Calculated properties

crystal & symmetry & system & method & remark & result \\
\hline
EuCd2Sb2 & P-3m1 & - & PBEsol & doubtful & near-Fermi-level density of states (DOS, window half-width ≈ 0.4 eV) 1.169 states/eV per atom \\
Ag3Ga2Al6 & R-3m & In on the Al site (InAl) (next to 9 Al and 3 Ga), site fraction 1/24 & r2SCAN+SOC & doubtful & near-Fermi-level density of states (DOS, window half-width ≈ 0.4 eV) 0.309 states/eV per atom \\
V6IrNi & Pm-3 & Fe substituting for Ir, 1 in 4 & PBEsol & - & near-Fermi-level density of states (DOS, window half-width ≈ 0.4 eV) 1.000 states/eV per atom \\
Sc6SnPbS & P3m1 & - & r2SCAN & - & near-Fermi-level density of states (DOS, window half-width ≈ 0.4 eV) 1.034 states/eV per atom; ΔH_mix relative to Sc6Sn2S (P-3m1) and Sc6Pb2S (P-3m1) 0.666 meV atom⁻¹ \\